Formula & Space group & System & Method & ΔE$_{hydrolysis}$ (to H$_{2}$Se) [eV per H₂O] \\
\hline
Se1 Te1 Ti1 & #156 & anion: Se & optB86b-vdW & -0.14 \\